Compound & Symmetry & Method & Remark & ΔHf [eV atom⁻¹] \\
\hline
PtRu3SiGe3 & Pm & r2SCAN meta-GGA & doubtful: it includes the strain energy of another functional's geometry & -0.39 \\